* GeS on BiOI: r2SCAN+rVV10 with HSE06 band edges (remark: this method failed a lab check: barrier for holes) valence band offset of the bottom layer with respect to the top layer -1.308 eV
* crystalline TaTl on amorphous ZrO2: DFT (r2SCAN) (remark: a learned potential made the glass; this method failed its lab check) eWF 3.831 eV
* cubic TbHg(110) grown on monoclinic As2Se3(010): r2SCAN+rVV10 (remark: this method failed a lab check: work of separation) interface separation energy 1.67 J/m^2
* tetragonal LaOF(001) grown on cubic TaC(100): r2SCAN+rVV10 (remark: this method missed its lab check) out-of-plane static dielectric constant of the film material (bulk value) 10.7, bulk electronic dielectric constant of the film material normal to the interface 3.15